DFT results

formula & space group & case & observed & theory & remark & result \\
\hline
Nb$_5$W$_3$C$_8$ (niobium tungsten carbide) & No. 139 & - & - & DFT-PBEsol & - & formation energy from the elements -0.3 eV per atom \\
Na$_3$Ag$_2$F$_5$ (sodium silver fluoride) & No. 71 & O$_{\mathrm{F}}$ center (site 1 of 3), 20% O doping & - & DFT-PBE & - & cell length a 3.426 Å; unit-cell parameter b 4.500 Å; unit-cell parameter c 17.86 Å; average nearest-neighbor distance at the 6-coordinate dopant site 2.367 Å; relative variation of the volume per atom -3.587 % \\
TiMoGe$_2$ (titanium molybdenum germanide) & No. 187 & (010) surface plane, 9.1-Å-thick slab & - & DFT-r2SCAN & - & electronic density of states near the Fermi level (within about 0.2 eV) 0.804 states/eV per atom \\
AlNbO$_4$ (aluminum niobium oxide) & No. 4 & (100) surface plane, 4.9-Å-thick slab & - & DFT-PBEsol & - & electron affinity 4.6 eV \\
ordered HfSe$_{0.75}$Te$_{1.25}$ & No. 156 & - & - & PBE+D3(BJ) & - & cell length a 3.809 Å; unit-cell parameter c 25.80 Å \\
(111) 3C-Ag surface & - & 7.0-Å-thick slab & work function = 4.6 eV (single crystal, (111) face, UPS secondary electron cutoff) & DFT-PBEsol & - & work function 4.5 eV \\
SiWO$_4$ & No. 65 & - & - & DFT-PBEsol & - & electronic density of states near the Fermi level (within about 0.2 eV) 0.292 states/eV per atom \\
Ta$_3$GeSi$_5$ & No. 5 & Si$_{\mathrm{Ta}}^{0}$ center (10-fold site), 27-atom cell, μ$_i$ = μ$_i$(pure element) & - & r2SCAN+rVV10 & doubtful: it includes the strain energy of another functional's geometry & E$_f$ 4.5 eV \\
InGaSb2 & Cm & - & - & DFT (LDA) & - & formation energy from the elements -0.1 eV per atom \\
α-PtO2 & P-3m1 & sheet, 3 layers & - & DFT-r2SCAN & - & electron effective mass m* 0.97 m₀ \\
(110) MoGeSi surface & No. 107 & 4.6-Å-thick slab & - & WC & - & work function 4.3 eV \\
InGaAlSb3 & P3m1 & neutral F interstitial, 24-atom cell & - & HSE06+D3(BJ) & doubtful & total spin moment m$_s$ of the cell 0.000 μB; maximum site-projected spin moment 0.000 μB \\
BiCuSeO & P4/nmm & (100) surface, 3.9 Å film & - & DFT (LDA) & - & E$_{vac}$ − E$_{VBM}$ 4.0 eV \\
CrMn$_2$O$_6$ (chromium manganese oxide) & - & two-dimensional crystal & - & WC & doubtful: it includes the strain energy of another functional's geometry & formation energy from the elements -1.7 eV per atom \\
(100) ordered Ga$_{0.2}$Al$_{0.8}$P surface & No. 82 & 4.4-Å-thick slab & - & HSE06@PBE & - & electron affinity 4.9 eV \\
(11$\bar{2}$0) CoNiGeSi$_3$ surface & No. 160 & 3.8-Å-thick slab & - & DFT-r2SCAN & - & γ$_{surf}$ 1.4 J m⁻² \\